Calculated properties

Crystal	Symmetry	Case	Method	Remark	Mean electron mass [m_e]	measured
Cs2NaNF6	Fm-3m	at p = 9 GPa	PBEsol	-	1.43	-
LaY2O4I	P4/mmm	-	BEEF-vdW	-	0.85	-
Ba2HfGeO6	P4/mmm	-	r2SCAN	-	0.32	-
AlGa3S4Br4	Cm	-	LDA	-	0.29	-
C10H8I2N2Pt	C2/c	-	HSE06+D3	doubtful	2.63	-
Ga4B2N4AsP	Cm	-	HSE06	-	0.33	-
C3H3N7S3	P-1	-	HSE06+D3(BJ)	doubtful	1.39	-
AgSbF4	Pmn21	-	PBEsol	-	0.61	-
RbMgAuTe2	Cmme	-	PBEsol	doubtful	0.35	-
MgSc2SiN4	I-42m	-	PBEsol	-	0.88	-
AuRhO2	R-3m	sheared by +3.6% between the [1-100] and [0001] axes	BLYP	doubtful	0.48	-
Ga4AlAs3Sb2	Imm2	-	LAK	-	0.07	-
RbLiH2Br2Cl2	C2	+2.4% uniaxial strain along [010], other dimensions held	PBEsol	-	0.41	-
Ca3P2	P63/mmc	-	PBEsol	-	1.06	-
AuCN	R3m	-	TASK	-	0.45	-
CClN	R3m	-	MVS	-	1.12	-
Pb2ZnSTe2	I4/mmm	-	r2SCAN	-	0.20	-
GaN	R3m	-	MVS	-	0.19	GaN (P63mc): electron mass 0.2 m_e
Al4SiC4	P63mc	at 4.5 GPa	PBEsol	-	0.32	-
WO3	Pbcn	+3.6% uniaxial strain along [001]	r2SCAN	-	0.41	unstrained WO3 (P21/c): electron mass 0.9 m_e (298 K, approximate value)
La4Ti3O12	R-3	+0.8% biaxial strain parallel to (0001)	PBEsol	doubtful	1.58	-
Sc2Se3	Pnma	-	rev-vdW-DF2	doubtful: the gap is so narrow that the bands may be inverted	0.59	-
SiO2	P21	sheared by +3% between the [100] and [010] axes	LDA	-	0.66	SiO2 (amorphous): electron mass 0.5 m_e (film, tunnelling effective mass, thermally grown thin oxide, Fowler-Nordheim tunnelling)
C38H40Cl6N6O2S2	P-1	at p = 2 GPa	AM05	doubtful	0.93	-